Computed values

formula	case	method	remark	result
adsorbate-free (10-10) surface of wurtzite-type ZnO	reaction Ta(NMe2)5 → Ta(NMe2)4* + NMe2* (dissociative adsorption), 1.34 nm² slab cell	RPBE//r2SCAN+rVV10	not checked against measurements; a structure isn't fully relaxed; charge probably enters the slab's conduction band, so it's sensitive to the k-mesh and method	energy change from the separated reactants to the product, at the best site located 0.24 eV
SiH4* dissociating into SiH3* and H* on Ru/Si-terminated RuSi (CsCl type) (110) precovered with 6.2 CO per square nanometre	simulation cell of 0.97 nm² in the surface plane	r2SCAN+rVV10//rev-vdW-DF2	not checked against measurements; it may split as it lands	reaction energy for separately adsorbed reactants and products -0.35 eV
the reaction SiHBr* → SiBr* + H* on Si-terminated ZrSi2(021) (axes c < a < b)	-	RPBE//rev-vdW-DF2	not checked against measurements	reaction energy for separately adsorbed reactants and products -0.64 eV
surface reaction CH3OH_ads → CH2OH_ads + H_ads on Ru(0001) with 11.8 × 10¹⁴ cm⁻² of preadsorbed O	simulation cell of 1.02 nm² in the surface plane	RPBE//rev-vdW-DF2	not checked against measurements	reaction energy for separately adsorbed reactants and products 0.78 eV
the reaction Si2H6* → 2 SiH3* on Ni/Si-terminated NiSi(010) (axes b < a < c)	-	RPBE//rev-vdW-DF2	not checked against measurements; an adsorbate has partly split; a pose with a barely broken bond is lower	reaction energy for separately adsorbed reactants and products -0.37 eV
4H-SiC(0001), with one H on each top Si atom	etch step (*C)3Si• + SF4(g) → (*C)3SiF + SF3(g) (the dangling bond taking F from SF4), 0.98 nm² cell	RPBE//r2SCAN+rVV10	not checked against measurements; a structure isn't fully relaxed; on the hexagonally stacked one of this polytype's two terraces	energy of the separated products relative to the separated reactants -2.41 eV; desorption energy of the gas-phase product -0.09 eV
hydrogenated amorphous silicon carbide (SiC:H) with 42% H (modelled as Si40C44H60)	reaction Si-C + HCl → Si-Cl + H-C of one molecule with one Si-C bond, lowest found in a search over such bonds	r2SCAN on r2SCAN+rVV10 geometries	the same calculation in r2SCAN+rVV10 missed its lab check on reaction energies; the glass is a bond-switching model	overall reaction energy from the free gas molecule and guest-free glass to the product (negative if downhill) -1.33 eV
bare Ta(110) facet	reaction OMe* + H* → MeOH (ligand's removal by adsorbed hydrogen; following MeOH → OMe* + H*), 1.23 nm² slab cell	rev-vdW-DF2//r2SCAN+rVV10	not checked against measurements	ΔE_rxn (separated products) 3.27 eV; energy of reaction to the adsorbed products (desorption not included) 2.38 eV; E_des of the gaseous product 0.90 eV
Si(110) slab with the remaining surface sites capped by H atoms	reaction SnH3* + H* → SnH2* + H2(g) (elimination from an adsorbed fragment; the group's H leaves with the other site's H) at two bonded surface atoms (Si-SnH3 and Si-H), periodic cell with a 1.25 nm² cross section	HSE06-D3(BJ)//r2SCAN+rVV10	not checked against measurements	reaction energy to separated products at the most favourable site found 1.40 eV
the reaction N2H4* → NH2NH* + H* on Rh(111) precovered with 1.9 (EtCp) per nm²	1.57 nm² cell	RPBE//rev-vdW-DF2	not checked against measurements	reaction energy for separately adsorbed reactants and products -0.10 eV
amorphous Si36F8O68 representing fluorosilicate glass (SiOF) with 7 at.% F	reaction Si-F + H2S → Si-SH + HF of one molecule with one Si-F bond, for a single 1.58 Å bond judged typical, the attacked silicon binding fluorine at 1.58 Å and three oxygen atoms at 1.60, 1.60 and 1.62 Å, the leaving fluorine binding 1 Si	PBE0-D3(BJ) on r2SCAN+rVV10 geometries	the same calculation in r2SCAN+rVV10 missed its lab check on reaction energies; the glass is a bond-switching model	ΔE_rxn (vs. free molecule + empty glass, by-product removed to the gas phase, negative = favourable) 0.82 eV
reaction Al(N(CH3)2)2(iPr-amd)* → Al(N(CH3)2)2* + iPr-amd* on Al-terminated Ni2Al3(10-11)	iPr-amd: N,N'-diisopropylacetamidinate	RPBE//rev-vdW-DF2	this method puts whole depositions too far uphill	reaction energy for separately adsorbed reactants and products -0.90 eV
the reaction Cu(dmap)2* → Cu(CH3N(CH3)CH2CH(CH2)O)(dmap)* + H* on Al-terminated θ-CuAl2(001)	dmap: 1-dimethylamino-2-propoxide	rev-vdW-DF2	this method puts whole depositions too far uphill; a bond is so stretched that an adsorbate may be little more than its pieces	reaction energy for separately adsorbed reactants and products 0.62 eV
N2H4(a) + I(a) → NH2NH(a) + HI(a) on an ε-TaN(10-11) slab terminated by N atoms	-	rev-vdW-DF2	not checked against measurements	reaction energy for separately adsorbed reactants and products 1.04 eV
the reaction SiH2Cl2* → SiH2Cl* + Cl* on Si-terminated IrSi(011) (axes b < a < c) precovered with 4.4 PF3 per nm²	1.57 nm² cell	RPBE//rev-vdW-DF2	not checked against measurements	reaction energy for separately adsorbed reactants and products 0.71 eV
reaction AlH(CH3)2* → AlH(CH3)* + CH3* on Al-terminated γ-TiAl(110) precovered with 17.5 Al per nm²	simulation cell of 1.37 nm² in the surface plane	optB88-vdW//rev-vdW-DF2	this method puts whole depositions too far uphill; an adsorbed state may be short-lived	reaction energy for separately adsorbed reactants and products 0.17 eV
loss of one H atom from adsorbed CH2CN to the surface, forming CHCN* and H*, on Al-terminated NiAl(100)	-	rev-vdW-DF2	not checked against measurements	reaction energy for separately adsorbed reactants and products 0.27 eV
Co–CH3N(CH3)CH2CHN(CH3)CH3 bond cleavage in Co(CH3N(CH3)CH2CHN(CH3)CH3)Cl2*, yielding CoCl2* and CH3N(CH3)CH2CHN(CH3)CH3*, on Co(0001)	-	rev-vdW-DF2	this method puts whole depositions too far uphill	reaction energy for separately adsorbed reactants and products -0.73 eV
SiH3CH3* → SiH2CH3* + H* step on Si-terminated TaSi2(10-12) at a N(CH3)2 precoverage of 3.9 nm⁻²	simulation cell of 1.53 nm² in the surface plane	optB88-vdW//rev-vdW-DF2	not checked against measurements; an adsorbed state may be short-lived; the surface itself rearranges	reaction energy for separately adsorbed reactants and products -0.69 eV
Ta2O5 glass	reaction Ta-O + H2S → Ta-SH + H-O of one molecule with one Ta-O bond, attack at the Ta of one TaO6 unit, 1.94 Å bond picked for low final-state energy, leaving O shared by 2 Ta with a bridging angle of 133°	PBE0-D3(BJ) on r2SCAN+rVV10 geometries	the same calculation in r2SCAN+rVV10 missed its lab check on reaction energies; a learned potential made the glass; other bonds change too; the search is unsure in glasses with a metal; the attacked bond doesn't fully break	overall reaction energy from the free gas molecule and guest-free glass to the product (negative if downhill) -0.19 eV
GeS2 glass	reaction S-S + CH3OH → S-OCH3 + H-S of one molecule with one S-S bond, at one 2.06 Å bond picked for a low product, with the attacked S bonded to 1 S and 1 Ge, and the leaving S to 1 S and 1 Ge at an angle of 95° to the bond	PBE0-D3(BJ) on r2SCAN+rVV10 geometries	the same calculation in r2SCAN+rVV10 missed its lab check on reaction energies; a learned potential made the glass	overall reaction energy from the free gas molecule and guest-free glass to the product (negative if downhill) 0.56 eV
La2Hf2O7 glass	reaction Hf-O + HF → Hf-F + H-O of one molecule with one Hf-O bond, one site chosen for a low-lying TS, bond length 2.03 Å, attacked Hf neighbors: 6 O, leaving O neighbors: 1 Hf + 3 La, angles to the bond: 87°, 95°, 96°	r2SCAN on r2SCAN+rVV10 geometries	the same calculation in r2SCAN+rVV10 missed its lab check on reaction energies; a learned potential made the glass; other bonds change too; the search is unsure in glasses with a metal; the molecule falls apart with no barrier; the attacked bond doesn't fully break; the energy may include a settling of the glass	overall reaction energy from the free gas molecule and guest-free glass to the product (negative if downhill) -1.28 eV
(0001) surface of LaF3	ligand transfer F* + MoO2Cl2 → Cl* + MoO2FCl, which hands Cl to a top La atom (originally bonded to 9 F), lateral cell area of 1.33 nm²	HSE06-D3(BJ)//r2SCAN+rVV10	not checked against measurements; other bonds change too	net reaction energy including product desorption, relative to the separated reactants -0.14 eV; reaction energy to the adsorbed products, referenced to the separated reactants, excluding desorption -1.52 eV; desorption energy (E_des) of the gas-phase product 1.38 eV
Si0.5Ge0.5(100)-2×1 with one Cl saturating the dangling bond of each dimer atom	etch step (*Ge)(*Si)(*SiCl)GeCl + H(g) → (*Si)(*SiCl)GeHCl + *Ge• (H• breaking the Ge-Ge back bond), at a site with one Ge that starts bonded to Cl at 2.16, Si at 2.40, Si at 2.47 and Ge at 2.44 Å, whose 2.44 Å bond breaks, 1.22 nm² cell	HSE06-D3(BJ)//r2SCAN+rVV10	not checked against measurements; one random arrangement of the alloy	energy change on forming the product from the separated reactants -0.79 eV